C₂H₂* on the N-terminated ε-TaN(101̄1) surface | rev-vdW-DF2 (remark: this method missed its lab check on binding energies) | ΔG_ads (harmonic approximation, 200 °C, 10 Pa) -2.38 eV | ΔG_ads (harmonic approximation, 300 °C, 10 Pa) -2.12 eV | ΔG_ads (harmonic approximation, 400 °C, 10 Pa) -1.86 eV
product-complex minimum on the gas-phase potential energy surface for HfI₄ + SiCl(OSiH₃)₃ → HfClI₃ + SiI(OSiH₃)₃, singlet; second reactant: a molecular model of a chloride; surface modeled: silica | PW6B95-D3(BJ)//ωB97X-D3(BJ) (remark: not checked against measurements) | enthalpy change from the free reactants at 298 K -46.7 kJ/mol
In₃AlAs₄ (P4̄3m, no. 215), interstitial N, chemically ordered alloy | HSE06 (remark: a lower state may be missing; this method missed its lab check on levels) | zero-phonon transition energy for electron capture by the q = +1 defect 0.74 eV | Franck–Condon shift for electron capture at charge +1 1.21 eV
(Y, Ta) co-doped CaTiO₃ perovskite (1 Y and 1 Ta on Ti sites per 8 f.u.), zero-stress geometry in P1, lowest-energy atomic arrangement found, axes chosen so that apc ≤ bpc ≤ cpc | PBEsol (remark: the same calculation in PBEsol on the r2SCAN+rVV10 structure missed its lab check) | ε∞ along a 5.57 | relative permittivity at optical frequencies for E ∥ b 5.56 | ε∞ along c 5.38
P_Se defect in a free-standing 1T-PtSe₂ monolayer | r²SCAN+rVV10 with spin–orbit coupling (remark: such values missed their lab check) | trap level Et − Ev (0/+1) -0.17 eV | trap depth Ec − Et (0/+1) 1.56 eV | position of the +1/0 defect transition level relative to E_vac -5.92 eV | trap level Et − Ev (-1/0) 0.86 eV | trap depth Ec − Et (-1/0) 0.53 eV | position of the 0/-1 defect transition level relative to E_vac -4.89 eV
In + Bi system (two neutral atoms in free space), CM-frame energies, classical scattering off the repulsive wall of the lowest electronic state found | scalar-relativistic r²SCAN (remark: not checked against measurements) | momentum-transfer cross section at 100 eV 5.89 Å² | momentum-transfer cross section at 300 eV 3.93 Å² | momentum-transfer cross section at 1000 eV 2.30 Å² | momentum-transfer cross section at 3000 eV 1.28 Å²
gas-phase dissociative electron attachment e⁻ + GeMeBr → GeBr + CH3⁻ | B2GP-PLYP-D3(BJ)//ωB97X-D3(BJ) (remark: not checked against measurements) | reaction threshold energy from thermochemistry at 0 K 2.68 eV
gaseous AlF, name: aluminium monofluoride | ωB97M-V//ωB97X-D3(BJ) | energy of the optimised cation relative to the vertically ionised molecule -0.06 eV